| Crystal | Symmetry | Case | Functional | Mean separation of the defect's sulfur atom from 3 neighbouring silicon atoms [Å] | net integrated spin magnetization [μ_B] |
|---|---|---|---|---|---|
| 4H-SiC | P63mc | S on C's site next to Ti on Si's site, 4H polytype, charge 0, C3v symmetry | DFT (r2SCAN) | 2.163 | 2 |